First-principles data

1. (100)-oriented Cu3Ag5 surface (C2/m), film thickness 4.5 Å: SevenNet-l3i5 (machine-learned potential) specific surface energy 1.01 J m-2
2. U3BaK4O12 (Im-3m), O-site N (next to 2 U), substitution level 1/24: LDA+U (remark: doubtful: the run may have ended in a false, metastable or unconverged electronic or spin state) computed widest gap in the density of states around EF 2.175 eV, computed E_gap (HOMO-LUMO) 0.000 eV
3. Na6OTe2 (P-3m1), neutral interstitial Na, 27 atoms per supercell: hybrid DFT (HSE06) computed widest gap in the density of states around EF 1.955 eV, computed E_gap (HOMO-LUMO) 0.000 eV
4. Al3Ga4ZnCa2 (P-4m2), neutral interstitial Ga, 30 atoms per supercell: vdW-DF-cx D(E) averaged from about 0.4 eV below to about 0.4 eV above EF 0.275 states/eV per atom
5. (110)-oriented YMg3Ca2 surface (P4/mmm), film thickness 5.4 Å: DFT (r2SCAN) work function Φ 3.23 eV
6. TaNi2Ga (Fm-3m), (110) surface, 4.2 Å film: DFT (r2SCAN) computed Eg 0.00 eV
7. (100)-oriented Pt3CaSi surface (I4mm), film thickness 6.0 Å: hybrid DFT (HSE06) specific surface energy 1.43 J m-2
8. In6N5As (P31m), neutral As interstitial, 36-atom cell, from the pure elements: MS-B86bl (remark: doubtful: it includes the strain energy of another functional's geometry) E_f 3.62 eV